Calculated properties

formula & case & theory & remark & core-level O 1s binding energy (from the vacuum level of the adsorbate-free surface, calibrated to one measured line) [eV] & core-level O 1s binding-energy shift (relative to the substrate's own line) [eV] \\
\hline
dried amorphous SiO2, with strained, exposed Si and 1.4 free OH per nm² & surface O atom (bonded to H and Si; donating an H bond to O; 0.8 Å below the adsorbate-free surface's top heavy atom) beside reacted MeSO3H (split into CH3O3S (on Si) and H (on O)), coverage 0.69 per nm² & PBEsol ΔSCF on r2SCAN+rVV10 geometries & its lab check passed, but had no case like this; one small patch, and a learned potential made the glass; the surface is metastable, as it has a lower form; other products may be lower & 538.10 & -0.08 \\